Calculated properties

Crystal, Space group, Case, experiment, Method, Remark, Result
Al2GaSb3, "I-4m2, no. 119", uniaxial strain ∥ [001]: -0.5%, -, DFT (PBE), -, conduction-band effective mass 0.08 m_0
Rh, "P63/mmc, no. 194", -, -, DFT (r2SCAN), -, D(E) averaged from about 0.2 eV below to about 0.2 eV above EF 1.446 states/eV per atom; average Fermi velocity 4.281 10⁵ m/s
Hg3Cd5S7Se, "R3m, no. 160", -, -, LAK, -, harmonic average of the effective mass of holes over crystal directions 0.302 m_0
AuCd, P-6m2, -, -, DFT (r2SCAN), doubtful, average Fermi velocity 12.81 10⁵ m/s
cubic CdS, "F-43m, no. 216", "(001) biaxial strain, ε = -1.5%", "unstrained CdS (zincblende, F-43m): band gap = 2.53 eV (300 K, direct)", DFT-LDA, -, computed band gap 0.88 eV
IrRuGeSi, "P4mm, no. 99", "(001) biaxial strain, ε = +0.5%", -, SevenNet-l3i5 (machine-learned potential), -, atomic volume 14.0 A^3/atom
Ti3NiLi2O8, "R3, no. 146", -, -, DFT (r2SCAN), -, maximum atom-resolved spin moment 1.680 μB
rock-salt SiC, "Fm-3m, no. 225", -, -, non-SCC DFTB (tight binding), -, relative total energy (R3m phase taken as zero) 896.0 meV atom⁻¹
Al3PNSb, "P3m1, no. 156", -, -, PET-OMat-S (machine-learned potential), -, lowest Γ-point phonon frequency excluding acoustic modes (imaginary reported as negative) 68.23 cm-1
Si-II, -, uniaxial strain ∥ [110]: +2.4%, unstrained Si (Fd-3m): highest zone-centre phonon = 520 cm⁻¹ (Raman scattering), DFT (PBEsol), without LO-TO splitting, highest phonon wavenumber at q = 0 (without LO–TO splitting) 326 cm-1
CoTi2Si, "F-43m, no. 216", -, -, DFT (PBE), -, formation energy from the elements -0.36 eV per atom
Ni5Ir3, "Cmm2, no. 35", -, -, DFT (PBEsol), -, atomic volume 11.9 A^3/atom
ZrSi3CGe3, Pmm2, -, -, DFT (PBEsol), -, formation energy from the elements 0.09 eV per atom
Al2TiLa3O9, "Cmmm, no. 65", -, -, DFT (r2SCAN), -, D(E) averaged from about 0.4 eV below to about 0.4 eV above EF 0.187 states/eV per atom; spin polarisation in the vicinity of the Fermi level 60.74 %; maximum atom-resolved spin moment 0.705 μB
GeSi3, "Cmcm, no. 63", -, -, PET-OMat-S (machine-learned potential), -, bulk elastic modulus 80 GPa
YSc2GaN4, I4/mmm, -, -, r²SCAN+D3(BJ), -, formation energy from the elements -1.59 eV per atom